crystal & space group & system & functional & remark & interatomic distance for the most elongated Ir–Ir neighbor pair under 27.5% tensile strain [angstrom] & interatomic distance for the most elongated Ir–Ir neighbor pair under 30% tensile strain [angstrom] & interatomic distance for the most elongated Ir–Ir neighbor pair under 32.5% tensile strain [angstrom] \\
\hline
Ir & Fm-3m & under a constant hydrostatic pressure of 8 GPa, in tension along [100], other stresses relaxed, stress and strain counted from the hydrostatic state & r²SCAN & past the first instability in r2SCAN & 3.028 & 3.062 & 3.097 \\